First-principles data

r2SCAN predicts that an O atom (bonded to 1 Ga and 3 Zn; 2.45 Å from the defect) at interstitial H (charge -1; as H on metal; nearest metals Zn at 1.7 Å, Zn at 1.8 Å, In at 2.2 Å, Zn at 2.5 Å and In at 3.2 Å) in InGaZnO$_{4}$ in the amorphous state (remark: such values missed their lab check; a learned potential made the glass; usually not the lowest form at this charge) has a quadrupole coupling C_Q of ¹⁷O of -1.76 MHz and a field-gradient asymmetry η of 0.85.
HSE06 on r²SCAN geometries predicts that an O atom (bonded to 1 In and 2 Ga; 3.02 Å from the defect) at an O vacancy holding one H (charge +1; as H on metal; the missing O was bonded to 2 In, 1 Ga and 1 Zn; nearest metals Ga at 1.7 Å, In at 2.1 Å, In at 2.6 Å, Zn at 2.6 Å and Ga at 3.7 Å) in amorphous In-Ga-Zn-O (In:Ga:Zn = 1:3:2) (remark: such values missed their lab check; a learned potential made the glass) has a quadrupole coupling C_Q of ¹⁷O of 4.23 MHz.
r2SCAN predicts that an O atom (bonded to 3 Ga at 1.89 to 2.02 Å) in amorphous oxide of In and Ga in the atomic ratio 1:5 (quenched sample no. 2, free of defects) (remark: such values missed their lab check; a learned potential made the glass) has a quadrupole coupling C_Q of ¹⁷O of 6.21 MHz and a field-gradient asymmetry η of 0.49.
r2SCAN gives an O atom (bonded to 2 In and 2 Zn at 1.98 to 2.21 Å) (the higher in coupling of 2 such) in amorphous In-Ga-Zn-O (In:Ga:Zn = 3:1:2) (quenched sample no. 2, free of defects) (remark: such values missed their lab check; a learned potential made the glass; the sign means little, as η is near 1) a quadrupole coupling C_Q of ¹⁷O of 1.99 MHz and a field-gradient asymmetry η of 0.96.
HSE06 on r²SCAN geometries gives an O atom (bonded to 2 In and 1 Ga at 1.87 to 2.16 Å) in amorphous In-Ga-Zn-O (In:Ga:Zn = 4:2:3) (quenched sample no. 6, free of defects) (remark: such values missed their lab check; a learned potential made the glass) a quadrupole coupling C_Q of ¹⁷O of 4.80 MHz.
HSE06 on r²SCAN geometries predicts that an O atom (bonded to 3 In; 1.62 Å from the defect) at an O vacancy holding two H (charge +2; as one H on metal and a hydroxyl; the missing O was bonded to 3 In and 1 Zn; nearest metals Zn at 1.9 Å, In at 2.1 Å, In at 2.2 Å, In at 2.4 Å and In at 3.6 Å) in amorphous In-Ga-Zn-O (In:Ga:Zn = 4:1:1) (remark: such values missed their lab check; a learned potential made the glass) has a quadrupole coupling C_Q of ¹⁷O of 1.46 MHz.
HSE06 on r²SCAN geometries gives an O atom (bonded to 2 Ga and 2 Zn; 3.61 Å from the defect) at interstitial H (charge -1; as H on metal; nearest metals Ga at 1.7 Å, Zn at 1.7 Å, Ga at 2.5 Å, Zn at 2.7 Å and Ga at 3.0 Å) in amorphous In-Ga-Zn-O (In:Ga:Zn = 1:2:1) (remark: such values missed their lab check; a learned potential made the glass; usually not the lowest form at this charge; includes a lasting rearrangement of the glass; the sign means little, as η is near 1) a quadrupole coupling C_Q of ¹⁷O of 3.93 MHz.
r2SCAN predicts that an O atom (bonded to 2 Ga and 1 Zn; 3.44 Å from the defect) at an O vacancy (charge +2; the missing O was bonded to 1 Ga and 2 Zn; nearest metals Ga at 1.8 Å, Zn at 2.1 Å, Zn at 2.2 Å, Ga at 3.2 Å and Zn at 3.5 Å) in amorphous oxide of Ga and Zn in the atomic ratio 1:1 (remark: such values missed their lab check; a learned potential made the glass) has a quadrupole coupling C_Q of ¹⁷O of 4.90 MHz and a field-gradient asymmetry η of 0.54.
LAK on r²SCAN geometries gives an O atom (bonded to 2 In and 1 Ga at 1.84 to 2.17 Å) in amorphous In-Ga-Zn-O (In:Ga:Zn = 3:1:1) (quenched sample no. 4, free of defects) (remark: such values missed their lab check; a learned potential made the glass; the sign means little, as η is near 1) a quadrupole coupling C_Q of ¹⁷O of -2.45 MHz.
r2SCAN gives an O atom (bonded to 1 Ga and 3 Zn; 3.17 Å from the defect) at an O vacancy holding one H (charge -1; as H on metal; the missing O was bonded to 4 Zn; nearest metals Zn at 1.9 Å, Zn at 2.1 Å, Zn at 2.1 Å, Zn at 2.8 Å and Zn at 3.0 Å) in amorphous In-Ga-Zn-O (In:Ga:Zn = 1:1:4) (remark: such values missed their lab check; a learned potential made the glass; it may ionize in a larger cell; metals trap two of the electrons, and in HSE06 such forms are almost never as stable as charge +1) a quadrupole coupling C_Q of ¹⁷O of 3.00 MHz and a field-gradient asymmetry η of 0.14.
r2SCAN predicts that an O atom (bonded to 3 Ga; 3.91 Å from the defect) at an O vacancy (charge 0; the missing O was bonded to 3 Ga; nearest metals Ga at 1.6 Å, Ga at 1.6 Å, Ga at 2.3 Å, Ga at 3.3 Å and Ga at 3.7 Å) in amorphous Ga-Zn oxide (Ga:Zn = 5:1) (remark: such values missed their lab check; a learned potential made the glass) has a quadrupole coupling C_Q of ¹⁷O of 5.38 MHz and a field-gradient asymmetry η of 0.66.
r2SCAN gives an O atom (bonded to 1 In and 3 Zn at 1.90 to 2.22 Å) in amorphous oxide of In and Zn in the atomic ratio 1:3 (quenched sample no. 2, free of defects) (remark: such values missed their lab check; a learned potential made the glass) a quadrupole coupling C_Q of ¹⁷O of 3.33 MHz and a field-gradient asymmetry η of 0.61.
r2SCAN predicts that an O atom (bonded to 4 In; 3.52 Å from the defect) at interstitial H (charge +1; as a hydroxyl; nearest metals In at 2.5 Å, In at 2.6 Å, In at 2.9 Å, In at 3.1 Å and In at 3.3 Å) in In$_{2}$O$_{3}$ in the amorphous state (remark: such values missed their lab check; a learned potential made the glass; the structure isn't a minimum in HSE06) has a quadrupole coupling C_Q of ¹⁷O of 4.08 MHz and a field-gradient asymmetry η of 0.33.
LAK on r²SCAN geometries gives an O atom (bonded to 2 In, 1 Ga and 1 Zn; 2.49 Å from the defect) at an O vacancy (charge +2; the missing O was bonded to 1 In, 1 Ga and 2 Zn; nearest metals Zn at 2.0 Å, Ga at 2.1 Å, In at 2.3 Å, Zn at 2.8 Å and Zn at 3.0 Å) in amorphous In-Ga-Zn-O (In:Ga:Zn = 5:1:6) (remark: such values missed their lab check; a learned potential made the glass) a quadrupole coupling C_Q of ¹⁷O of -2.83 MHz.
LAK on r²SCAN geometries gives an O atom (bonded to 2 In and 1 Ga; 3.67 Å from the defect) at an O vacancy holding one H (charge -1; as H on metal; the missing O was bonded to 1 Ga and 2 Zn; nearest metals Zn at 2.0 Å, Zn at 2.0 Å, Ga at 2.1 Å, In at 2.6 Å and Ga at 3.3 Å) in amorphous In-Ga-Zn-O (In:Ga:Zn = 5:1:3) (remark: such values missed their lab check; a learned potential made the glass; metals trap two of the electrons, and in HSE06 such forms are almost never as stable as charge +1) a quadrupole coupling C_Q of ¹⁷O of 4.30 MHz.
HSE06 on r²SCAN geometries gives an O atom (neighbours Ga at 1.76 Å (which has 4 O), Ga at 1.81 Å (4 O); 2.56 Å from the defect) at an O vacancy holding one H (charge -1; as H on metal; the missing O was bonded to 3 Ga; nearest metals Ga at 1.5 Å, Ga at 1.7 Å, Ga at 2.2 Å, Ga at 2.9 Å and Ga at 3.4 Å) in Ga$_{2}$O$_{3}$ in the amorphous state (remark: such values missed their lab check; a learned potential made the glass; metals trap two of the electrons, and in HSE06 such forms are almost never as stable as charge +1; includes a lasting rearrangement of the glass) a quadrupole coupling C_Q of ¹⁷O of -5.61 MHz and a field-gradient asymmetry η of 0.74.
HSE06 on r²SCAN geometries gives an O atom (bonded to 2 In and 1 Ga; 2.80 Å from the defect) at interstitial H (charge -1; as H on metal; nearest metals In at 1.8 Å, In at 1.9 Å, Ga at 3.1 Å, In at 3.2 Å and In at 3.4 Å) in amorphous oxide of In and Ga in the atomic ratio 3:1 (remark: such values missed their lab check; a learned potential made the glass; usually not the lowest form at this charge; includes a lasting rearrangement of the glass; the sign means little, as η is near 1) a quadrupole coupling C_Q of ¹⁷O of -4.59 MHz.
HSE06 on r²SCAN geometries predicts that an O atom (bonded to 4 In at 2.13 to 2.25 Å) in amorphous In-Ga-Zn-O (In:Ga:Zn = 2:1:3) (quenched sample no. 1, free of defects) (remark: such values missed their lab check; a learned potential made the glass) has a quadrupole coupling C_Q of ¹⁷O of -1.59 MHz.
r2SCAN gives an O atom (bonded to 3 Ga; 3.09 Å from the defect) at an O vacancy (charge +2; the missing O was bonded to 1 In and 2 Ga; nearest metals In at 2.1 Å, Ga at 2.3 Å, Ga at 2.5 Å, Ga at 2.6 Å and Ga at 3.5 Å) in amorphous In-Ga-Zn-O (In:Ga:Zn = 2:3:1) (remark: such values missed their lab check; a learned potential made the glass) a quadrupole coupling C_Q of ¹⁷O of 5.14 MHz and a field-gradient asymmetry η of 0.69.
LAK on r²SCAN geometries gives an O atom (bonded to 2 In and 1 Ga; 2.72 Å from the defect) at an O vacancy holding one H (charge -1; as H on metal; the missing O was bonded to 2 Ga and 1 Zn; nearest metals Ga at 1.7 Å, Ga at 1.9 Å, Zn at 2.4 Å, Ga at 2.6 Å and Ga at 3.7 Å) in amorphous In-Ga-Zn oxide (In:Ga:Zn = 2:1:1) (remark: such values missed their lab check; a learned potential made the glass; the structure isn't a minimum in HSE06; metals trap two of the electrons, and in HSE06 such forms are almost never as stable as charge +1) a quadrupole coupling C_Q of ¹⁷O of 4.64 MHz.
r²SCAN with semicore states gives an O atom (bonded to 1 In and 2 Ga at 1.84 to 2.13 Å) in amorphous oxide of In and Ga in the atomic ratio 2:1 (quenched sample no. 2, free of defects) (remark: such values missed their lab check; a learned potential made the glass) a quadrupole coupling C_Q of ¹⁷O of 5.48 MHz.
HSE06 on r²SCAN geometries gives an O atom (bonded to 4 In; 3.09 Å from the defect) at interstitial H (charge +1; as a hydroxyl; nearest metals In at 2.6 Å, Zn at 2.6 Å, In at 2.7 Å, In at 2.9 Å and In at 3.0 Å) in amorphous oxide of In and Zn in the atomic ratio 1:1 (remark: such values missed their lab check; a learned potential made the glass; includes a lasting rearrangement of the glass) a quadrupole coupling C_Q of ¹⁷O of -2.76 MHz.
r2SCAN predicts that an O atom (bonded to 3 Ga; 3.27 Å from the defect) at an O vacancy holding two H (charge 0; as two H on metals; the missing O was bonded to 3 Ga; nearest metals Ga at 1.6 Å, Ga at 2.2 Å, Ga at 3.1 Å, Zn at 3.2 Å and Ga at 3.3 Å) in amorphous Ga-Zn oxide (Ga:Zn = 2:1) (remark: such values missed their lab check; a learned potential made the glass) has a quadrupole coupling C_Q of ¹⁷O of 4.64 MHz and a field-gradient asymmetry η of 0.61.